Calculated properties

potassium manganese rhodium sulfide K₂MnRh₂S₆ in C2/m, No. 12
functional: DFT-r2SCAN
DOS effective mass m_d* of the conduction band: 5.3 m_0
effective density of states for electrons at T = 300 K: 3.1e+20 per cm³
separation between the lowest conduction band and the next one of the same spin: 0.01 eV
hole effective mass: 1.4 m_0
hole density-of-states effective mass: 2.8 m_0
hole effective density of states (Nv) at 300 K: 1.2e+20 per cm³

MgPdPtAu in Pmmm
functional: DFT-r2SCAN
shear elastic modulus: 56.0 GPa
tensile modulus: 150 GPa
negative ratio of transverse to axial strain: 0.34
density ρ: 13.8 g cm⁻³
bulk modulus B: 158 GPa
A_U: 1.2

Ba2AlCrTe5 in Cmc21
functional: r2SCAN+rVV10
DOS effective mass m_d* of the conduction band: 1.8 m_0
effective density of states for electrons at T = 300 K: 6e+19 per cm³
separation between the lowest conduction band and the next one of the same spin: 0.26 eV
hole effective mass: 0.77 m_0
hole density-of-states effective mass: 1.3 m_0
hole effective density of states (Nv) at 300 K: 3.9e+19 per cm³

demicheleite-(Br) (BiSBr)
functional: r2SCAN+rVV10
Br 4p-band center vs. VBM (occupied states): -1.65 eV